First-principles data

Crystal, Symmetry, System, Method, Computed band gap [eV], expt.
LuSb₂O₄Cl, "P4/mmm, #123", -, PBEsol+D3, 0.78, -
Be2PN3, Cmc21, +1.5% uniaxial strain along [001], HSE06, 6.28, -
BaPbTe2, R-3m, on the lattice of BaCaTe2, HSE06, 2.24, -
CdHgSe₂, "I4̄2d, #122", -, HSE06, 0.63, -
Si4GeSn3, P-43m, -, HSE06, 0.53, -
InAl3N4, Pm, "+2% biaxial strain in the (010) plane, other dimensions held", DD-RSH-CAM, 3.48, -
LaSc5O9, Cm, "-2.4% uniaxial strain along [010], other dimensions held", HSE06, 4.65, -
PdAuZn, "Cm, #8", -, HSE06, 0.00, -
Cs₂K₂OIBr, "I4mm, #107", -, DSH, 4.56, -
Ba₂SrAg, "P4mm, #99", -, PBEsol, 0.00, -
cubic perovskite MgTlF₃, -, 4 GPa, r2SCAN, 4.58, -
TiAl3-type Pd3In, I4/mmm, at 5 GPa, AM05, 0.00, -
TaVWRu, P4mm, -, HSE06, 0.00, -
GeSiC, "Imm2, #44", -3% axial strain in the [100] direction, r2SCAN, 0.00, -
Cd3SnS3Te, R3m, -, evGW0@r2SCAN, 2.09, -
CaZn₂SSe₂, "I4̄m2, #119", -, DD-r2SCANH, 3.12, -
Rb2Ca2AsSb, P4mm, -, HSE06, 2.02, -
silicon carbide, "P6̄m2, #187", -, ωB97X, 7.18, SiC (phase not stated): band gap 2.86 eV (indirect)
Rb5K3S4, Pm, -, r2SCAN, 2.65, -
δ-AuSn, -, +3% axial strain in the [11̄00] direction, HISS, 0.00, "unstrained AuSn (B8_1, P63/mmc): band gap 0 eV (a metal, no gap)"
gallium vanadate, "Cmcm, #63", -, HSE12, 5.28, -
YNiHgGe₂, "I4̄m2, #119", -, HISS, 0.00, -
Ba₂SiGeO₆, "Fm3̄m, #225", -, MS0, 0.43, -
YScIn₂N₄, "R3̄m, #166", -, MVS, 2.51, -